First-principles data

| Compound | System | Method | Remark | Result |
|---|---|---|---|---|
| a free-standing (110) film of 8 cation layers cut from polar orthorhombic (Pca21) ZrO2 | polar axis c, with 1 × (O replaced by 2 F) on each face per 37 Å² cell | r²SCAN+rVV10 | not checked against measurements | ECN of cation layer 1 from each surface, averaged over the two sides 5.8; ECN of cation layer 2 from each surface, averaged over the two sides 6.4; ECN of cation layer 3 from each surface, averaged over the two sides 6.7; ECN of cation layer 4 from each surface, averaged over the two sides 6.7 |
| t-HfO2 (110) slab in vacuum (P42/nmc, 8 cation layers) | each surface loses 2 O per 26 Å² cell and gains 2 F per O lost, hkl referred to a 3.6 × 3.6 × 5.2 Å cell | r²SCAN+rVV10 | not checked against measurements; it may have no barrier to the lower form; only metastable | effective coordination number in cation layer 1, counted from the surface with the higher vacuum level 6.9; effective coordination number in cation layer 2, counted from the surface with the higher vacuum level 6.8; effective coordination number in cation layer 3, counted from the surface with the higher vacuum level 6.8; effective coordination number in cation layer 4, counted from the surface with the higher vacuum level 6.7; effective coordination number in cation layer 5, counted from the surface with the higher vacuum level 6.8; effective coordination number in cation layer 6, counted from the surface with the higher vacuum level 6.8 |
| free-standing (001)-cut slab of Pbca TiO2 (brookite) containing 6 layers of metal atoms | 2 adsorbed NH3 per face per 50 Å² surface unit cell, indices based on a 9.2 × 5.4 × 5.1 Å unit cell | r²SCAN+rVV10 | not checked against measurements | ECN of cation layer 1 from each surface, averaged over the two sides 4.8; ECN of cation layer 2 from each surface, averaged over the two sides 5.7; ECN of cation layer 3 from each surface, averaged over the two sides 5.7 |
| free-standing Hf0.5Zr0.5O2 slab (parent phase: monoclinic P21/c, orientation: (111), cation layers: 8) | layer-by-layer Hf/Zr alternation, 4 O per surface exchanged for F (2 F per O) in a 49 Å² cell | r²SCAN+rVV10 | not checked against measurements | effective coordination number in cation layer 1, counted from the surface with the higher vacuum level 6.2; effective coordination number in cation layer 2, counted from the surface with the higher vacuum level 6.7; effective coordination number in cation layer 3, counted from the surface with the higher vacuum level 6.7; effective coordination number in cation layer 4, counted from the surface with the higher vacuum level 6.8; effective coordination number in cation layer 5, counted from the surface with the higher vacuum level 6.8; effective coordination number in cation layer 6, counted from the surface with the higher vacuum level 6.7 |
| a free-standing (01-11) film of 3 cation layers cut from hexagonal (P-3m1) La2O3 | indexed on a 3.9 × 3.9 × 6.1 Å cell, bare | r²SCAN+rVV10 | not checked against measurements | ECN of cation layer 1 from each surface, averaged over the two sides 4.9; ECN of cation layer 2 from each surface, averaged over the two sides 6.2 |
| unsupported w-ZnO(11-20) film (P6_3mc, 11 cation layers) | zero adsorbate coverage | r²SCAN+rVV10 | not checked against measurements | ECN of cation layer 1 from each surface, averaged over the two sides 3.0; ECN of cation layer 2 from each surface, averaged over the two sides 4.0; ECN of cation layer 3 from each surface, averaged over the two sides 4.0; ECN of cation layer 4 from each surface, averaged over the two sides 4.0; ECN of cation layer 5 from each surface, averaged over the two sides 4.0; ECN of cation layer 6 from each surface, averaged over the two sides 4.0 |
| unsupported w-AlN(0001) film (P6_3mc, 10 cation layers) | cell: 2×2, cell area: 33 Å², adsorbates per cell: 3 × (F⁻ on positive face + H⁺ on negative face) | r²SCAN+rVV10 | not checked against measurements | ECN of cation layer 1 from the P+ surface 3.8; ECN of cation layer 2 from the P+ surface 4.0; ECN of cation layer 3 from the P+ surface 4.0; ECN of cation layer 4 from the P+ surface 4.0; ECN of cation layer 5 from the P+ surface 4.0; ECN of cation layer 6 from the P+ surface 4.0 |